According to transition-state theory on optB88-vdW//r2SCAN+rVV10 (no better than guessing on published processes), the initial uptake of tetrakis(dimethylamido)hafnium after the inhibitor (dimethylamino)trimethylsilane (100 Pa; a layer with a one-molecule gap in each cell wherever it stays) on TiN(111) with a monolayer of O occupying the next N sites and an H:O ratio of 1:3 in that layer, versus amorphous HfO2 with 6.7 OH per nm² (precursor pressure of 10 Pa) (remark: r2SCAN+rVV10 missed its lab check on sticking probabilities; first steps on ideal surfaces, not a film's selectivity; one patch of a glass that a learned potential made; this approach missed its lab check on selectivity; uptake on HfO2 is rough; uptake on oxidised TiN is rough) has an orders of magnitude in uptake-rate ratio, oxidized TiN over HfO2, at 150 °C of 0.0 and an orders of magnitude in uptake-rate ratio, oxidized TiN over HfO2, at 250 °C of 0.1.